Calculated properties

formula	symmetry	system	functional	mean surface energy γ of the equilibrium morphology (slabs relaxed by ML force field, not by DFT) [J/m2]	relative area of the predominant {hkl} family on the equilibrium crystal shape (ECS), from MLIP-optimized slabs without DFT reoptimization [%]	flatness of the Wulff polyhedron based on surface slabs relaxed only with a machine-learned force field	elongation of the equilibrium crystal shape from slabs relaxed with a machine-learned potential rather than DFT	ECS sphericity from MLFF-relaxed slabs without DFT relaxation	A({001})/A$_{total}$ in the Wulff construction (slabs relaxed by MLIP only, not DFT) [%]
AuAl$_{3}$P$_{2}$Te$_{2}$	#115	face: (0 0 1)	a learned potential, on slabs that it relaxed and DFT didn't	0.48	54	2.43	1	0.77	54